Calculated properties

Compound & Symmetry & Theory & (ρλ)_max (worst transport axis) [×10⁻¹⁶ Ω m²] & Spin polarization P of the electric current [%] \\
\hline
VFeNiRh & Pmmm & r2SCAN & 14.9 & -51 \\